Calculated properties

crystal, method, remark, transition-state Hf–Br bond length for the bond being broken [Å], "imaginary frequency of the transition state (magnitude, rigid slab) [1/cm]", net Bader charge of the adsorbate at the transition state [e], ΔE_ZPE‡ for the forward reaction [eV]
Hf(HBr)NBr* → HfNBr* + HBr* on Hf/N-terminated HfN(100), rev-vdW-DF2, freeing the products takes more than this barrier; a reactant or product has no intact minimum; further bonds break past the saddle, 3.31, 29, -0.86, 0.06